Crystal  Case  Theory  Remark  Result
BaTiO3 (perovskite, 8 f.u. cell, 1 Sr in place of Ba, 1 Zr in place of Ti)  single quasirandom supercell, fully relaxed at zero pressure, R3m phase, pseudocubic lattice parameters a ≤ b ≤ c  DFT (PBEsol)  not checked against measurements; includes local shifts around the defects  mean polar displacement of Ti along a 0.103 Å; mean polar displacement of Ti along b 0.103 Å; mean polar displacement of Ti along c 0.103 Å
rutile TiO2 with 3 P for Ti and 1 Li for Ti in 16 formula units  lowest arrangement found, stress-free, space group P1, the ideal rutile cell's axes a ≤ b  DFT (PBEsol)  not checked against measurements; the rutile cell can't hold a distortion that may lower it; undoped rutile TiO2 comes out much too soft; includes local shifts around the defects  mean polar displacement of Ti along a 0.028 Å; mean polar displacement of Ti along b 0.072 Å; mean polar displacement of Ti along c 0.044 Å
a (110) superlattice of perovskite SrTiO3 and CaTiO3  3 and 1 cation planes in turn, stress-free, space group Pnc2, pseudocubic axes a ≤ b  DFT-LDA  not checked against measurements; omits the quantum motion that keeps real SrTiO3 non-polar  mean polar displacement of Ti along a 0.000 Å; mean polar displacement of Ti along b 0.000 Å; mean polar displacement of Ti along c 0.081 Å
SrTiO3 (perovskite, 8 f.u. cell, 2 Ba in place of Sr, 2 Hf in place of Ti)  a single unstressed quasirandom cell of Cc symmetry, pseudocubic lattice parameters a ≤ b ≤ c  DFT-LDA  not checked against measurements; omits the quantum motion that keeps real SrTiO3 non-polar; includes local shifts around the defects  mean polar displacement of Ti along a 0.051 Å; mean polar displacement of Ti along b 0.051 Å; mean polar displacement of Ti along c 0.109 Å
perovskite-phase PbTiO3 with Zr occupying 6 of the Ti sites in 8 formula units  a single unstressed quasirandom cell of Cc symmetry, pseudocubic lattice parameters a ≤ b ≤ c  DFT (PBEsol)  not checked against measurements; includes local shifts around the defects  mean polar displacement of Ti along a 0.139 Å; mean polar displacement of Ti along b 0.139 Å; mean polar displacement of Ti along c 0.245 Å
indium- and vanadium-doped TiO2 anatase (1 In and 1 V in place of titanium in 16 formula units)  lowest-energy configuration found, zero stress, space group P1, axes of the ideal anatase cell with a ≤ b  DFT (PBEsol)  not checked against measurements; includes local shifts around the defects  mean polar displacement of Ti along a 0.007 Å; mean polar displacement of Ti along b 0.006 Å; mean polar displacement of Ti along c 0.023 Å
perovskite CaTiO3/CaZrO3 (111) superlattice  period of 2 and 2 cation planes, no applied stress, Pc, pseudocubic lattice vectors with a ≤ b ≤ c  DFT-LDA  not checked against measurements  mean polar displacement of Ti along a 0.020 Å; mean polar displacement of Ti along b 0.007 Å; mean polar displacement of Ti along c 0.007 Å; ionic polarization from formal charges 0.6 μC/cm²
Sr5Ti4O13 Ruddlesden–Popper phase, 2 Al_Ti + 1 V_O per 2 f.u.  lowest-energy arrangement among those sampled, no residual stress, space group C2, a ≤ b on the ideal Ruddlesden-Popper lattice  DFT-LDA  not checked against measurements; includes local shifts around the defects  mean polar displacement of Ti along a 0.000 Å; mean polar displacement of Ti along b 0.000 Å; mean polar displacement of Ti along c 0.033 Å; ionic polarization from formal charges 2.9 μC/cm²
TiO2:Bi,H (rutile, 1 Bi_Ti + 1 H_i in 16 f.u.)  lowest-energy arrangement identified, zero stress, space group P1, ideal rutile cell setting with a ≤ b  DFT-LDA  not checked against measurements; the rutile cell can't hold a distortion that may lower it; functionals disagree on how polar it is; undoped rutile TiO2 comes out much too soft; includes local shifts around the defects  mean polar displacement of Ti along a 0.014 Å; mean polar displacement of Ti along b 0.012 Å; mean polar displacement of Ti along c 0.012 Å
BaTiO3 (perovskite, 8 f.u. cell, 2 Sr in place of Ba, 2 Hf in place of Ti)  single SQS realization, lattice and atoms fully relaxed at zero pressure, Cm, axes a_pc ≤ b_pc ≤ c_pc  r2SCAN+rVV10  not checked against measurements; includes local shifts around the defects  mean polar displacement of Ti along a 0.063 Å; mean polar displacement of Ti along b 0.063 Å; mean polar displacement of Ti along c 0.163 Å
rutile TiO2 codoped with 1 Gd_Ti and 1 Ta_Ti per 16 f.u.  energetically most favorable arrangement found, stress-free monoclinic cell (Cm), referred to ideal rutile axes with a ≤ b  DFT-LDA  not checked against measurements; the rutile cell can't hold a distortion that may lower it; functionals disagree on how polar it is; undoped rutile TiO2 comes out much too soft; includes local shifts around the defects  mean polar displacement of Ti along a 0.003 Å; mean polar displacement of Ti along b 0.003 Å; mean polar displacement of Ti along c 0.018 Å
Ba4Ti3O10 in the Ruddlesden-Popper structure  (001) growth plane, -2% equibiaxial strain, Fmm2, ideal Ruddlesden–Popper axes a ≤ b  DFT (PBEsol)  not checked against measurements; functionals disagree on whether it's polar  mean polar displacement of Ti along a 0.012 Å; mean polar displacement of Ti along b 0.012 Å; mean polar displacement of Ti along c 0.000 Å